crystal & case & functional & effective coordination number around Eu & mean bond distance of Eu to its bonded neighbours [Å] & effective coordination number around Hf & mean bond distance of Hf to its bonded neighbours [Å] & effective coordination number around Zr & mean bond distance of Zr to its bonded neighbours [Å] \\
\hline
antipolar o-Hf$_{0.5}$Zr$_{0.5}$O$_2$ (Pbca) with 6.25% Eu cation substitution compensated by 1.56% vacancies on the O sublattice & zero stress, one Hf$_{15}$Zr$_{15}$Eu$_2$O$_{63}$ special quasirandom structure (SQS) & r²SCAN+rVV10 & 6.4 & 2.303 & 6.8 & 2.133 & 6.7 & 2.146 \\